Computed values

- pseudobrookite Ti2MgO5: HLE16 calculated widest band gap in the vicinity of the Fermi level 2.736 eV, calculated energy separation between the highest filled and lowest empty states 2.736 eV; vs experiment: band gap = 3.4 eV (pseudobrookite)
- Zn2AuPt3 (space group P4/mmm, no. 123), neutral Pt vacancy defect (VPt) (next to 4 Pt and 8 Zn), 24-atom supercell: DFT-r2SCAN density of states N(E) averaged over approximately EF ± 0.4 eV 0.312 states/eV per atom
- InHg2Se (space group C2/m, no. 12): DFT-PBEsol average volume per atom 27.4 Å³/atom
- Au2Sn (space group I4/mmm), (101) surface, 17.0 Å film: SOGGA surface energy σ 0.92 J/m^2
- Ga3Al2Zn2Ba (space group Cm, no. 8): DFT-r2SCAN E_form -0.22 eV/atom
- (1 0 0) InIr2Ca2 surface (space group P4/mbm, no. 127), d_slab = 13.7 Å: WC (remark: doubtful: it includes the strain energy of another functional's geometry) surface energy σ 1.19 J/m^2
- thiospinel Co2NiS4: DFT-PBEsol density of states N(E) averaged over approximately EF ± 0.4 eV 0.531 states/eV per atom
- (10-10) ordered K2.5Li0.5Sb surface (space group R-3m, no. 166), d_slab = 8.6 Å: HISS (remark: doubtful: it includes the strain energy of another functional's geometry) surface energy σ 0.35 J/m^2
- (1 0 0) In2AuBaSi surface (space group I4mm, no. 107), d_slab = 6.9 Å: DFT-r2SCAN density of states N(E) averaged over approximately EF ± 0.2 eV 0.427 states/eV per atom
- GaNb2C (space group R-3m, no. 166), Cd dopant on a Ga site (CdGa), substituted fraction x = 1/7: PET-MAD-S 1.6 (machine-learned potential) ΔE_sub 0.89 eV
- BAl3Sb2As2 (space group Cmm2, no. 35): PBEsol+D3(BJ) density of states N(E) averaged over approximately EF ± 0.4 eV 0.054 states/eV per atom
- Ba3Al2Sn3 (space group P21/m), K substituting for Ba (9-fold site), 1 in 12: DFT-PBEsol a-axis length 4.795 angstrom, b 16.28 angstrom, lattice constant c 6.845 angstrom, avg. dopant–NN distance (9 neighbors) 3.580 angstrom, volume change per atom -0.062 %
- AuNa2Rb3Sb2 (space group R-3m, no. 166), Si dopant on a Sb site (SiSb), substituted fraction x = 1/8: DFT-PBEsol (remark: doubtful) total magnetic moment per cell 0.500 Bohr magnetons, max. atomic spin moment ms 0.103 Bohr magnetons
- (0 0 1) AuPd4 surface (space group Immm, no. 71), d_slab = 20.8 Å: DFT-PBEsol surface energy σ 2.06 J/m^2
- MnMg2CaSe4 (space group Fmmm, no. 69), P dopant on a Se site (PSe) (next to 1 Ca, 4 Mg and 1 Mn), substituted fraction x = 1/16: r2SCAN+rVV10 ΔE_sub 2.23 eV
- In2SrI4 (space group C2/m, no. 12): DFT-PBEsol frequency of the lowest Γ-point optical mode (negative values denote imaginary frequencies) 26.93 cm⁻¹
- (1 0 0) Cd3Mg2S3Se2 surface (space group Imm2, no. 44), d_slab = 4.2 Å: HISS calculated bandgap 3.48 eV
- Ti2Hf2Se7Te, neutral Ti vacancy defect (VTi) (next to 5 Se and 1 Te) in a sheet, 36-atom supercell: DFT-HSE06 density of states N(E) averaged over approximately EF ± 0.4 eV 0.021 states/eV per atom
- Mo2CrPdN (space group P4/mmm): DFT-PBEsol density of states N(E) averaged over approximately EF ± 0.4 eV 0.983 states/eV per atom, spin polarization P close to the Fermi level 0.60 %, max. atomic spin moment ms 0.554 Bohr magnetons
- Ga2GeTe (space group I-42d, no. 122): DFT-r2SCAN electron effective mass m* 0.04 mₑ
- Al2Ru3Ir5Ta6 (space group I4mm, no. 107): vdW-DF2 (remark: doubtful: it includes the strain energy of another functional's geometry) E_form -0.54 eV/atom
- wolframite-type VInO4 (space group P2/c, no. 13), Ga dopant on a vanadium site (Ga_V), substituted fraction x = 1/4: DFT-HSE06 ΔE_sub 6.34 eV
- Cu8AgPt3 (space group Pmmm, no. 47), Au dopant on a Cu site (AuCu) (site 4 of 5), substituted fraction x = 1/32: DFT-r2SCAN a-axis length 3.668 angstrom, b 3.761 angstrom, lattice constant c 11.40 angstrom, avg. dopant–NN distance (12 neighbors) 2.679 angstrom, volume change per atom 1.096 %
- IrLa6Te2 (space group P-62m, no. 189): MACE-MPA-0 (machine-learned potential) elastic stiffness constant C44 26.53 GPa, ν_VRH 0.318, polycrystalline longitudinal sound velocity 3.341 km s⁻¹, isotropic aggregate VS 1.724 km s⁻¹, ΘD (elastic) 184.3 K
- Al4Si2SeS (space group I-4, no. 82): MACE-MPA-0 (machine-learned potential) average volume per atom 22.6 Å³/atom
- Al3CoLa3Si2, (10-10)-oriented slab, thickness ≈ 12 Å, indices referred to the ordered cell: rMS-RPBEl density of states N(E) averaged over approximately EF ± 0.2 eV 0.546 states/eV per atom
- (1 0 0) SnHfSc surface (space group P4/nmm, no. 129), d_slab = 10.5 Å: DFT-PBEsol calculated bandgap 0.00 eV
- In2La3 (space group Immm, no. 71): DFT-HSE06 density of states N(E) averaged over approximately EF ± 0.2 eV 0.621 states/eV per atom
- ordered AlAs0.25Sb0.75 (space group I-42m, no. 121), neutral As vacancy defect (VAs), 32-atom supercell: DFT-r2SCAN (remark: doubtful) total magnetic moment per cell 0.333 Bohr magnetons, max. atomic spin moment ms 0.053 Bohr magnetons
- (0 0 1) Pt8Cr2V surface (space group Immm, no. 71), d_slab = 17.3 Å: vdW-DF2 density of states N(E) averaged over approximately EF ± 0.2 eV 0.837 states/eV per atom, spin polarization P close to the Fermi level 28.04 %, max. atomic spin moment ms 2.945 Bohr magnetons
- PtAu3 (space group I4/mmm): DFT-r2SCAN density of states N(E) averaged over approximately EF ± 0.2 eV 0.232 states/eV per atom
- Cd4HgSeTe4 (space group Cm), neutral Hg-on-Cd antisite (next to 4 Te), 30-atom cell, from the pure elements: MACE-MPA-0 (machine-learned potential) E_form 0.61 eV